Ti(CH3)2Cp2 adsorbed on Si-terminated C54-TiSi2(111) precovered with 8.8 Cl per nm², supercell area of 1.82 nm²
functional: rev-vdW-DF2
remark: this method missed its lab check on clean surfaces; the surface itself rearranges; the layer rearranges into a lower form than its reference; may include a further rebuilding of the surface
E_ads (negative if bound): -0.78 eV

fluorinated MgO(111) (13.1 nm⁻² bridging F) after adsorption of 1.1 nm⁻² HF, 0.92 nm² supercell
functional: r2SCAN+rVV10
broken back-bond count per simulation cell: 0

wet chemical oxidation of the Si-Ge bond in SiGe (cluster model SiH2(GeH3)-GeH3) by HO2⁻ in water, oxidation via a stepwise pathway, no additional explicit solvent water, etchant at 1 M
functional: DLPNO-CCSD(T)/CBS//B3LYP-D4 plus ωB97M-V/SMD solvation
remark: this method missed its lab check; no saddle was found, so a constrained structure stands in for it; with so few waters the separated reactants lie too high, so the etchant seems too reactive
relative Gibbs energy of TS1 (Si-O formation, 25 °C, separated reactants taken as zero): 31.4 kJ mol⁻¹

amorphous InGaO_x (In/Ga = 1/5), O atom (of a hydroxyl; neighbours Ga at 1.87 Å (which has 4 O), Ga at 2.29 Å (5 O); H at 0.969 Å; 0.97 Å from the defect) at interstitial H (charge -1; as a hydroxyl; nearest metals Ga at 2.4 Å, Ga at 2.6 Å, Ga at 2.7 Å, Ga at 2.7 Å and Ga at 2.8 Å)
functional: r²SCAN
remark: not checked against measurements; a learned potential made the glass; metals trap two of the electrons, and in HSE06 such forms are almost never as stable as charge +1; without the cell's charged background, about 0.2 eV higher per unit of positive charge; with the core hole its sign may differ
O 1s XPS binding energy shift (initial-state approximation) referenced to the mean of all O sites in the defect-free film: 0.59 eV
initial-state chemical shift of the O 1s XPS binding energy from the same atom's defect-free value: 0.22 eV